Computed values

At the r²SCAN level, Mg5Rh6Zr [No. 65] shows an interband part of Im ε(ω) at a photon energy of 0.5 eV of 64, an interband part of Im ε(ω) at a photon energy of 0.75 eV of 41, an interband part of Im ε(ω) at a photon energy of 1 eV of 23, an interband part of Im ε(ω) at a photon energy of 1.25 eV of 15, an interband part of Im ε(ω) at a photon energy of 1.5 eV of 16 and an interband part of Im ε(ω) at a photon energy of 2 eV of 17.

At the r²SCAN+rVV10 level, AsBaRh [No. 198] shows an interband part of Im ε(ω) at a photon energy of 0.5 eV of 29, an interband part of Im ε(ω) at a photon energy of 0.75 eV of 27, an interband part of Im ε(ω) at a photon energy of 1 eV of 26, an interband part of Im ε(ω) at a photon energy of 1.25 eV of 21, an interband part of Im ε(ω) at a photon energy of 1.5 eV of 13 and an interband part of Im ε(ω) at a photon energy of 2 eV of 20.